CuInP2S6-type monolayer of CuAlP2S6, P up, relaxed from a polar starting geometry; DFT-LDA (remark: the same calculation in r2SCAN+rVV10 missed its lab check; another form is lower than the polar one); mobile-ion displacement above the layer middle 1.249 angstrom